First-principles data

According to AM05, lithium bismuthate in R-3 (remark: doubtful: it includes the strain energy of another functional's geometry) has an E_form of -1.17 eV atom⁻¹. According to DFT (PBE), the (110) face of Ga2PAs in Pmc2_1 (film thickness 6.9 Å) has a γ_surf of 0.53 J/m².